Calculated properties

| crystal | space group | system | expt. | theory | remark | result |
|---|---|---|---|---|---|---|
| MgHg2Hf3Ti3Ag3 | Cmm2 | - | - | HSE06 hybrid DFT | - | average volume per atom 19.3 Å3/atom |
| Rb₂PdS₂ | Cmc2₁ | - | - | DFT (PBEsol) | - | electron band mass 0.75 mₑ |
| LiRuS₃ | R3̄ | - | - | rVV10 | - | calculated energy band gap 0.00 eV |
| ZrWTi3C5 | R3m | - | - | PET-MAD-S 1.6 (machine-learned potential) | - | formation energy per atom -0.82 eV atom⁻¹ |
| Ba₃LaAg₄ | R3̄m | - | - | PET-OMAD-S (machine-learned potential) | - | compression modulus 31 GPa |
| WP₄ | C2/c | - | - | rMS-RPBEl | - | density of states within about 0.2 eV of the Fermi energy 0.090 states/eV per atom |
| Mg₂SnHg₂S₅ | R3m | at 8 GPa | - | BEEF-vdW | - | calculated energy band gap 0.00 eV |
| SnGeSe₄ | - | free-standing 2D crystal | - | DFT-LDA | - | calculated direct band gap 0.362 eV |
| Cr₂PdTe₆ | P3̄1m | at 8 GPa | - | HSE06 hybrid DFT | - | calculated energy band gap 0.00 eV |
| MgAg₂SiTe₄ | I4̄2m | -1.5% uniaxial strain along [110], other dimensions held | - | PET-OMAD-S (machine-learned potential) | - | E(ε) − E(0) 1.416 meV atom⁻¹; uniaxial tensile stress (negative in compression) -0.962 GPa |
| Mg2Hg2ZnSe5 | R3m | - | - | r2SCAN meta-GGA | - | electron band mass 0.07 mₑ |
| C₄H₅N₃Se | P1̄ | at 3 GPa | - | r2SCAN+D3(BJ) | - | lattice constant a 6.191 Å; b-axis length 6.330 Å; unit-cell edge length c 6.613 Å; mass density 2.384 g/cm³; average nearest-neighbour interatomic distance 1.185 Å; min. N–1NN distance 1.029 Å |
| PuOs₂Ge₂ | I4/mmm | - | - | MACE-MPA-0 (machine-learned potential) | - | formation energy per atom -0.28 eV atom⁻¹ |
| UNi₅ | F4̄3m | +1.5% biaxial strain in the (111) plane | - | r2SCAN meta-GGA | - | E(ε) − E(0) 5.638 meV atom⁻¹; mean biaxial stress (tension positive) 4.770 GPa |
| MoWSi₄ | P4/nmm | - | - | TM | - | average volume per atom 13.3 Å3/atom |
| Rb₂GeH₅F | I4mm | - | - | DFT-LDA | - | formation energy per atom -0.66 eV atom⁻¹ |
| CsRbVF₂Br₄ | I4̄m2 | - | - | DFT (PBEsol) | doubtful | electron band mass 7.73 mₑ |
| NiPtSi₄ | P2₁2₁2 | - | - | MACE-MPA-0 (machine-learned potential) | - | lowest zone-centre optic mode frequency (negative when imaginary) 92.21 cm⁻¹ |
| Chevrel-phase Mo₃S₄ | - | -0.75% uniaxial strain along [1-100] | unstrained Mo3S4 (Mo6PbS8 type, R-3): band gap = 0 eV (a metal, no gap) | DFT (PBEsol) | - | calculated energy band gap 0.00 eV |
| HgAsP | I2₁2₁2₁ | - | - | mBEEF | - | average volume per atom 24.3 Å3/atom |
| NdBiTe | P4/nmm | - | - | PBEsol+U+SOC | - | largest atomic spin magnetic moment 2.831 μ_B; maximum on-site orbital magnetic moment (absolute value) 3.418 μ_B |
| CaPdPO₆ | P312 | -1.2% biaxial strain in the (0001) plane | - | r2SCAN meta-GGA | - | average volume per atom 11.3 Å3/atom |
| MgCd₅Se₂Te₄ | P3m1 | - | - | rev-vdW-DF2 | doubtful: it includes the strain energy of another functional's geometry | formation energy per atom -0.50 eV atom⁻¹ |
| KScBi₂O₆ | R3 | - | - | DFT (PBEsol) | - | electron band mass 0.42 mₑ |
| OsS₂Br₁₂ | C2/m | - | - | HSE12s | - | total magnetic moment per atom 0.13 μ_B/atom |
| FeCo₃Ni₄ | Immm | +1.6% biaxial strain in the (100) plane | - | OFR2 | - | total magnetic moment per atom 1.31 μ_B/atom |
| Ba2Sr2Se3Te | I4/mmm | at 2 GPa | - | DFT-LDA | - | hole effective mass (harmonic mean over directions) 0.365 mₑ |
| CdScPdNi | P4̄3m | - | - | OFR2 | doubtful: it includes the strain energy of another functional's geometry | E − E(F4̄3m ordering) 18.81 meV atom⁻¹ |
| V₃Mn₂ReCo₃Pt₃ | P1̄ | -0.75% biaxial strain in the (100) plane | - | DFT (PBEsol) | doubtful | largest Co–ligand distance in the first coordination shell 2.636 Å; relative change in the (100) interplanar spacing 0.471 % |
| Ta₂NbIr₃Ga₃ | Amm2 | Amm2 order with 67% unlike pairs | - | PET-OMat-S (machine-learned potential) | - | average volume per atom 15.8 Å3/atom |
| Zr₂NiAs₂ | P6₃/mmc | - | - | PBEsol+SOC | - | density of states within about 0.2 eV of the Fermi energy 0.198 states/eV per atom |
| Hf2Ge | I4/mcm | +1.5% uniaxial strain along [001] | - | r2SCAN meta-GGA | - | strain averaged over the two transverse directions -0.309 % |